First-principles data

Sn_La in hexagonal La2O3 (space group P-3m1, trigonal) was studied in r2SCAN with HSE06 band edges (remark: this method missed its lab check on levels), where its zero-phonon energy for hole capture at a centre of charge -1 equals 2.66 eV, its reorganization energy for hole capture by the q = -1 defect equals 1.12 eV, its average phonon energy for hole capture in charge state -1 equals 46 meV, its S (Huang–Rhys, lower bound) for h⁺ capture at q = -1 equals 24.6, its classical barrier ΔE_b for non-radiative hole capture in the -1 charge state equals 0.53 eV and its full width at half maximum of the emission band at 300 K for hole capture at charge -1 equals 0.63 eV. Within r2SCAN + transition-state theory, V_O defect in amorphous InGaZnO4 with a low density of 4.75 g/cm³ (168-atom sample no. 8) (remark: a learned potential made the glass; not checked against measurements; corrected for the glass's own relaxation; a lower path may be missing) is found to have a defect diffusivity at 100 °C in charge state +2, as log10(D in cm²/s) of -23.1, a defect diffusivity at 200 °C in charge state +2, as log10(D in cm²/s) of -18.7, a defect diffusivity at 300 °C in charge state +2, as log10(D in cm²/s) of -15.9 and a defect diffusivity at 400 °C in charge state +2, as log10(D in cm²/s) of -13.8. the aqueous equilibrium [Ga(H2O)6]³⁺ + C6H4N3⁻ ⇌ [Ga(C6H5N3)(OH)(H2O)4]²⁺ + H2O (ligand, in any protonation state: benzotriazole) was studied in ωB97M-V/SMD//B3LYP-D4 with 12 explicit outer waters (remark: this method missed its lab check; the method's mean absolute error on like measurements is 1.8 log units), where its lg K for complex formation at 25 °C equals 6.0 and its standard reaction Gibbs energy at 25 °C equals -34.1 kJ mol⁻¹. Within DFT (r2SCAN), antipolar orthorhombic (Pbca) HfO2 doped with 3.12 cat.% Ca, charge-compensated by oxygen vacancies on 1.56% of the O sites (stress-free, one quasi-random Hf31CaO63 cell) (remark: not checked against measurements) is found to have an E − E_Pca2_1 of -14.5 meV per formula unit. Within r2SCAN+rVV10, perovskite-phase CaTiO3 with 1 gallium and 1 niobium co-substituted for titanium in every 8 formula units (lowest arrangement found, stress-free, space group P1) (remark: not checked against measurements) is found to have a mean bond distance around Ca of 2.461 Å, a d_min of Ca bonds of 2.298 Å, an effective co-ordination number of calcium of 7.6, a largest Ca displacement magnitude u_max from ideal positions of 0.30 Å, a mean bond distance around Ti of 1.954 Å and a d_min of Ti bonds of 1.889 Å. Si_Hf in orthorhombic HfO2 (space group Pca2_1, orthorhombic) (charge +1, spin 1/2, about C1 symmetry, nucleus: Hf with 7 O at 2.04 to 2.32 Å, 3.54 Å from the atom with the most spin) was studied in PBEsol on HSE06 geometries (remark: the electron may be partly the host's own; the isotropic part lacks core polarization), where its isotropic hyperfine coupling constant of ¹⁷⁷Hf equals -6.02 MHz and its dipolar ¹⁷⁷Hf hyperfine coupling constant T (A∥ = a_iso + 2T) equals 0.15 MHz. the reaction Ir(CH2CHCHCH2)(Cp)* → Ir(CH2CHCHCH2)* + (Cp)* on Ir(111) was studied in harmonic transition-state theory on RPBE//rev-vdW-DF2 (remark: the saddle is mainly another motion than the bond's breaking), where its 300 °C reverse rate constant per site at unit coverages, log10(k/s⁻¹) equals -16.5 and its log10 of the probability of reaction per surface impingement from the gas at 300 °C equals -18.4. nitrogen at a Σ5 coincidence-site-lattice symmetric tilt boundary in fcc Rh, (210) plane and [001] tilt axis (interstitial, 3.1 solute atoms per nm²) was studied in PBEsol + Landauer transport (remark: the same calculation in r2SCAN missed its lab check on pure metals' clean boundaries), where its solute contribution to the specific grain boundary resistance equals 0.088 fΩ m², its Sharvin-corrected specific resistance equals 0.405 fΩ m², its electron reflection coefficient R (mean) equals 48.7 % and its conductance per area from the Landauer formula equals 1.201 ×10¹⁵ S/m². Within LDA on r2SCAN+rVV10 geometries, a shorted capacitor of tetragonal (P4mm) BaTiO3 (001) between Pt(001) electrodes (25 cation planes thick, ending in TiO2, fcc Pt strained to fit the film, abrupt single-domain model) (remark: not checked against measurements; carriers spilled into the film in r2SCAN+rVV10, so barriers and fields reflect a pinned band edge, not the interface) is found to have an out-of-plane internal field E_int in the film (positive if parallel to the polarization) of -1.0 MV/cm. Within DFT (r2SCAN), an In atom (bonded to 5 O; 3.60 Å from the defect) at an O vacancy holding one H (charge +1; as H on metal; the missing O was bonded to 2 In and 1 Zn; nearest metals Zn at 1.8 Å, In at 2.0 Å, In at 2.3 Å, In at 3.3 Å and Zn at 3.5 Å) in non-crystalline In–Ga–Zn oxide with [In]:[Ga]:[Zn] = 2:1:3 (remark: not checked against measurements; a learned potential made the glass; without the cell's charged background, about 0.2 eV higher per unit of positive charge; with the core hole its sign may differ) is found to have an initial-state In 1s core-level binding energy shift relative to the In average in the defect-free film of -0.08 eV and a change in the atom's initial-state In 1s binding energy on introducing the defect of 0.06 eV. Within DD-RSH-CAM, B_Ca in cubic CaF2 (space group Fm-3m, cubic) (remark: this method missed its lab check on levels) is found to have a zero-phonon energy for hole capture at a centre of charge -2 of 11.37 eV, a reorganization energy for hole capture by the q = -2 defect of 2.08 eV, an average phonon energy for hole capture in charge state -2 of 81 meV, a S (Huang–Rhys, lower bound) for h⁺ capture at q = -2 of 25.5, a classical barrier ΔE_b for non-radiative hole capture in the -2 charge state of 10.39 eV and a PL band maximum ħω_max for radiative capture of a VBM hole in charge state -2 of 9.29 eV. gaseous GaMe3(PH3) (name: trimethyl(phosphine)gallium) was studied in ωB97M-V//ωB97X-D3(BJ), where its change in cation energy upon geometry optimization from the neutral structure equals -1.03 eV. HI adsorbed on the α-cristobalite SiO2 (101) surface with 2.4 OSiMe3 nm⁻² and 2.4 OH nm⁻² (coverage 0.61 per nm², intact) was studied in r2SCAN+rVV10 (remark: not checked against measurements; one of several forms of this termination), where its E_ad (negative values indicate attraction to the surface) equals -0.36 eV. Within r2SCAN+rVV10, the etch step *Al + *Cl → AlCl(g) (the Al is an adatom, and takes Cl from the terrace) on Al(111) with a terrace Cl coverage of 0.9 nm⁻² (1.10 nm² cell) (remark: not checked against measurements; the saddle may be that of another motion) is found to have a barrier height of 0.06 eV, a barrier for the reverse step, starting from the adsorbed products of 0.12 eV and an overall energy barrier, desorption included (largest energy rise from any state to any later state) of 1.28 eV. 4H-SiC(0001), with one H on each top Si atom, after adsorbing 8.1 H per nm² (0.98 nm² cell) was studied in r2SCAN+rVV10 (remark: a rebuilt layer, which a real surface needn't reach; from a provisional projection; on the hexagonally stacked one of this polytype's two terraces), where its ICOHP(H-C), mean for added H bonded to 1 C equals -8.63 eV and its ICOBI_avg (H–C) for added H with 1 H–C bonds equals 0.91. gaseous TiMeF2 (name: difluoro(methyl)titanium) was studied in binary-encounter-Bethe (BEB) theory on Hartree-Fock orbitals with an ωB97M-V threshold (remark: not checked against measurements; Hartree-Fock's electronic state may differ from DFT's), where its maximum of the total ionization cross section σ_ion(E) for electron collisions equals 7.89 Å² and its electron kinetic energy at the ionisation cross-section peak (E_peak) equals 94 eV.